{"formula": "(010) orthorhombic Ac2NNi surface", "sg": "Cmcm", "xc": "RPBE", "ΔE_C (RPBE) [eV]": 2.42}
{"formula": "(0001) trigonal Mo3Nb2Ni7P11S2 surface", "sg": "P3m1", "xc": "RPBE", "ΔE_C (RPBE) [eV]": 4.85, "ΔE_ads(CH3) at the RPBE level [eV]": 0.73, "E_ads(C) − E_ads(CH3) (RPBE) [eV]": 4.12}
{"formula": "triclinic Al2IrNi6Zn3", "sg": "P1", "xc": "RPBE", "ΔE_C (RPBE) [eV]": 1.93}
{"formula": "(010) orthorhombic Be11Ga2Pd13 surface", "sg": "Cmmm", "xc": "RPBE", "ΔE_C (RPBE) [eV]": 4.63, "ΔE_ads(CH3) at the RPBE level [eV]": 0.88, "E_ads(C) − E_ads(CH3) (RPBE) [eV]": 3.75}
{"formula": "(100) monoclinic ordered IrSn2Ge0.5Si0.5 surface", "sg": "P21", "case": "slab: large", "xc": "RPBE", "ΔE_C (RPBE) [eV]": 3.93, "ΔE_ads(CH3) at the RPBE level [eV]": 0.79, "E_ads(C) − E_ads(CH3) (RPBE) [eV]": 3.14}
{"formula": "(10-10) hexagonal AsFe6Ge surface", "sg": "P-6m2", "xc": "RPBE", "ΔE_C (RPBE) [eV]": 1.92, "ΔE_O (RPBE) [eV]": -0.01, "RPBE adsorption energy of C relative to that of O [eV]": 1.93}
{"formula": "NdPtPb", "sg": "P-62m", "case": "(11-21) surface", "xc": "RPBE", "ΔE_C (RPBE) [eV]": 3.46, "ΔE_ads(CH3) at the RPBE level [eV]": 0.75, "E_ads(C) − E_ads(CH3) (RPBE) [eV]": 2.71}
{"formula": "(10-11) rhombohedral As3Rh4Se5 surface", "sg": "R3", "xc": "RPBE", "ΔE_C (RPBE) [eV]": 3.65, "ΔE_ads(CH3) at the RPBE level [eV]": 0.57, "E_ads(C) − E_ads(CH3) (RPBE) [eV]": 3.07}